Computed values

At the ωB97X-D3(BJ) level, the reactant complex of the gas-phase oxidative addition Cu(hfac) + N2H4 → Cu(hfac)(NH2)2 (singlet; hfac: hexafluoroacetylacetonate) shows an interatomic distance for the N–N bond that undergoes cleavage of 1.44 Å, a Mayer index for the N–N bond that undergoes scission of 1.06, a Cu–N distance for the shorter bond formed in the reaction of 1.97 Å, a copper–nitrogen Mayer bond order for the shorter bond formed during the reaction of 0.55, a bond distance d_Cu–N of the longer bond created by the reaction of 2.81 Å and a Mayer bond order of the longer Cu-N bond formed in the reaction of 0.00.
According to ωB97X-D3(BJ), the vapor-phase conversion of Pt(CH<sub>3</sub>)<sub>2</sub>(CO)<sub>2</sub> into Pt(CH<sub>3</sub>)<sub>2</sub>(NH<sub>2</sub>)<sub>2</sub>(CO)<sub>2</sub> via N<sub>2</sub>H<sub>4</sub> oxidative addition has a product-state d_N–N of the scissile bond after cleavage of 2.79 Å, a product-state N–N bond order from Mayer analysis (bond broken in the reaction) of 0.00, an interatomic distance of the shorter new Pt-N bond in the product of 2.02 Å, a Mayer bond order between Pt and N for the shorter new bond in the product of 0.92, a r(Pt–N) of the longer newly formed bond in the product of 2.11 Å and a Mayer bond order between Pt and N for the longer new bond in the product of 0.69.
At the ωB97X-D3(BJ) level, the transition state of the gas-phase oxidative addition Pt(CH3)2(cod) + N2H4 → Pt(CH3)2(NH2)2(cod) (singlet path; cod: 1,5-cyclooctadiene) (remark: spin-contaminated) shows a length of the N-N bond being cleaved of 2.00 Å, a Mayer bond order of the breaking N-N bond of 0.57, an interatomic distance of the shorter forming Pt-N bond of 2.09 Å, a MBO(Pt-N), shorter forming bond of 0.55, a Pt-N distance of the longer forming bond of 2.24 Å and a Mayer bond order for the longer incipient Pt-N bond of 0.47.